Simulation summary

At the r²SCAN+rVV10 level, the tetragonal MnGa(001)/GaSe(0001) (P6_3/mmc) interface (remark: this method failed a lab check: work of separation) shows a work per unit area to separate the interface into two free surfaces of 0.753 J m⁻².

According to r²SCAN+rVV10, the hexagonal Ti2AlN(0001)/cubic PdAs2(100) interface has a work per unit area to separate the interface into two free surfaces of 3.89 J m⁻², a shortest interfacial contact distance of 2.40 Å and an interfacial contact potential of -0.186 eV.